First-principles data

With rMS-RPBEl, we obtain for Be4Te3O (P-43m) a BeTe–BeO mixing energy (F-43m endmembers as reference) of 405.6 meV atom⁻¹.
With HISS, we obtain for CuPt-ordered In2SbAs (R3m) a volume of 31 Å³/atom.
With DFT-LDA, we obtain for Al4BAs5 (R3m) a m_h* (harmonic average over directions) of 0.203 m_0.
With MACE-MPA-0 (machine-learned potential), we obtain for WCu2Al (P4mm) a single-crystal elastic constant C44 of 114.3 GPa, a ν_VRH of 0.354, a polycrystalline longitudinal sound velocity of 5.075 km/s, a shear sound speed (polycrystalline) of 2.412 km/s and an elastic-constant Debye temperature T_D of 340.3 K.